First-principles data

- Re2S4Te2V [P3m1, #156]: optB88-vdW magnetic moment 0.1 μB per atom
- Pt6Mn5Cu [C2/m]: PBEsol (remark: not the ground state) magnetic moment 1.7 μB per atom
- Fe4V3 [I4/mmm, #139]: GAM (remark: doubtful) magnetic moment 0.9 μB per atom
- FeCo7 [Pmmm]: PBEsol magnetic moment 1.7 μB per atom
- Ba2O4V [I4/mmm, #139]: PBEsol+SOC magnetic moment 0.1 μB per atom
- La2CoPtC [P4/mmm], on the lattice of La2CoAuC: HSE06 magnetic moment 0.3 μB per atom
- Mg2MnGa3 [R-3m]: r²SCAN magnetic moment 0.0 μB per atom
- F12MnSnTl4 [R-3m, #166], pressure: 8 GPa: HSE06 magnetic moment 0.2 μB per atom
- Li2MoNaO4 [P-42c, #112]: PBEsol magnetic moment 0.1 μB per atom
- CrMoO6V2 [R3, #146]: AM05 magnetic moment 0.1 μB per atom
- NbPt14V [Imm2, #44]: r²SCAN magnetic moment 0.1 μB per atom
- FeIn5Rh4 [P4/mmm, #123]: r²SCAN (remark: doubtful) magnetic moment 0.2 μB per atom
- Ir5Ni7 [P3m1]: PBEsol (remark: doubtful) magnetic moment 0.1 μB per atom
- Ga2Mn2Si [P-3m1, #164], antiferromagnetic order between adjacent (11-20) planes: PBEsol magnetic moment 0.0 μB per atom
- CrN [I4/mmm], +2% biaxial strain in the (110) plane, other dimensions held: HSE06 magnetic moment 0.0 μB per atom
- Br2Ca3Fe2O5 [I4/mmm, #139]: HSE06 magnetic moment 0.8 μB per atom
- CMn2 [C2/m, #12], parallel spins: r²SCAN magnetic moment 1.7 μB per atom
- CoCu [P4/nmm, #129], pressure: 10 GPa: PBEsol+SOC magnetic moment 0.7 μB per atom
- La3O7V2 [I4/mmm, #139]: HSE06 (remark: not the ground state) magnetic moment 0.4 μB per atom
- Co4PdPt3 [P-6m2, #187]: rSCAN magnetic moment 1.2 μB per atom
- Cr2HgO4 [I4_1/amd, #141], -3% isotropic strain within the (100) plane: HISS magnetic moment 0.0 μB per atom
- Cr2Cu5Ni [I4/mmm, #139], with the lattice vectors of Cr2Co5Ni: r²SCAN+rVV10 magnetic moment 1.1 μB per atom
- CaRhCoP2 [I-4m2], +0.75% biaxial strain in the (100) plane: N12 magnetic moment 0.1 μB per atom
- SiTi3 [Fm-3m, #225]: revTPSS magnetic moment 0.4 μB per atom
- B4FePd3 [Pmm2, #25], 120° spin spiral: AM05 magnetic moment 0.0 μB per atom
- AlFe7 [I4/mmm, #139], +3.6% equibiaxial strain in (001), other strain components zero: LDA magnetic moment 1.7 μB per atom
- Ca3Ni13Sc2 [R-3m, #166]: PBE magnetic moment 0.1 μB per atom
- CaCoSn [P4/nmm, #129]: LDA magnetic moment 0.0 μB per atom
- InIrO6Sr2 [C2/m, #12], -0.75% isotropic strain within the (001) plane: r²SCAN magnetic moment 0.2 μB per atom
- CoIr2Pd3 [R32, #155], with the lattice vectors of CoNi2Pd3: HSE06 magnetic moment 1.0 μB per atom
- MnSe3V [P2_1/m, #11], +2.25% isotropic strain within the (001) plane: r²SCAN magnetic moment 0.0 μB per atom
- F6NO2Pt [Cmmm, #65], ε_[010] = -0.8%, uniaxial: r²SCAN+D3(BJ) magnetic moment 0.1 μB per atom